A periodically ordered alloy containing 1 In_Ru per 16 Ru lattice sites in Ru in P63/mmc (neutral Ru15In supercell, space group P-6m2, uniaxial tension along [0001], all other stress components relaxed) was studied in r2SCAN (remark: run without spin, though a magnetic state lies lower at the highest stress), where its tensile stress (true) at 1% extension equals 4.59 GPa, its tensile stress (true) at 2.5% extension equals 11.0 GPa, its tensile stress (true) at 5% extension equals 20.1 GPa, its tensile stress (true) at 7.5% extension equals 26.6 GPa, its tensile stress (true) at 10% extension equals 29.3 GPa and its tensile stress (true) at 12.5% extension equals 29.9 GPa. In2O3 in Ia-3 (bixbyite (Ia-3), pulled along [110], other stress components allowed to relax) was studied in RPBE, where its tensile stress (true) at 1% extension equals 1.39 GPa, its tensile stress (true) at 2.5% extension equals 3.33 GPa, its tensile stress (true) at 5% extension equals 6.21 GPa, its tensile stress (true) at 7.5% extension equals 8.60 GPa, its tensile stress (true) at 10% extension equals 10.5 GPa and its tensile stress (true) at 12.5% extension equals 11.6 GPa. ZrSi2 in Cmcm (C49 structure, axes c < a < b, in tension along [001], other stresses relaxed) was studied in PBEsol, where its tensile stress (true) at 1% extension equals 2.43 GPa, its tensile stress (true) at 2.5% extension equals 5.93 GPa, its tensile stress (true) at 5% extension equals 10.9 GPa and its tensile stress (true) at 7.5% extension equals 14.6 GPa. NiAl in Pm-3m (relaxed [100] tensile loading at a fixed hydrostatic pressure of −2 GPa, stress and strain measured from equilibrium at that pressure) was studied in PBEsol (remark: past the first instability in r2SCAN), where its tensile stress (true) at 40% extension equals 30.8 GPa, its tensile stress (true) at 42.5% extension equals 33.1 GPa, its tensile stress (true) at 45% extension equals 35.2 GPa, its tensile stress (true) at 47.5% extension equals 36.9 GPa, its tensile stress (true) at 50% extension equals 38.3 GPa and its tensile stress (true) at 52.5% extension equals 39.3 GPa. Within PBEsol, Al3Sc in Pm-3m (L1_2 structure, at 2 GPa hydrostatic tension, uniaxial tension along [111], other stresses relaxed, stress and strain measured from the hydrostatically stretched state) is found to have a tensile stress (true) at 15% extension of 13.5 GPa, a tensile stress (true) at 17.5% extension of 13.9 GPa, a tensile stress (true) at 20% extension of 14.0 GPa, a tensile stress (true) at 22.5% extension of 14.0 GPa, a tensile stress (true) at 25% extension of 14.0 GPa and a tensile stress (true) at 27.5% extension of 13.9 GPa. Within PBEsol, Re in P63/mmc ([2-1-10] tensile deformation with full transverse and shear relaxation) (remark: in r2SCAN the structure is unstable, or nearly so, even before it's strained; the structure may change to another form before the highest stress) is found to have a tensile stress (true) at 17.5% extension of 19.9 GPa. Within PBEsol, PtAl2 in Fm-3m (CaF2-type, under uniaxial tensile stress along [211]) (remark: past the first instability in r2SCAN) is found to have a tensile stress (true) at 7.5% extension of 7.15 GPa, a tensile stress (true) at 8.1% extension of 7.10 GPa, a tensile stress (true) at 8.4% extension of 6.79 GPa, a tensile stress (true) at 8.8% extension of 2.45 GPa and a tensile stress (true) at 10% extension of 3.40 GPa. ZrAl3 in I4/mmm (D0₂₃ type, tensile loading in the [100] direction under uniaxial stress) was studied in RPBE (remark: past the first instability in r2SCAN), where its tensile stress (true) at 12.5% extension equals 16.3 GPa, its tensile stress (true) at 15% extension equals 17.7 GPa, its tensile stress (true) at 17.5% extension equals 18.5 GPa, its tensile stress (true) at 20% extension equals 18.8 GPa and its tensile stress (true) at 20.6% extension equals 18.7 GPa.